PBEsol on HSE06 geometries predicts that Rhᵢ in silicon (charge 0, spin 1/2, about C2v symmetry, nucleus: Si with 4 Si at 2.34 to 2.39 Å and 1 Rh at 2.50 Å, 2.5 Å from the atom with the most spin, mean of 2 alike) (remark: not a gapped ground state in this method; sensitive to the k-mesh) has a spin-up minus spin-down electron count in the atom's Voronoi cell of 0.041 electrons.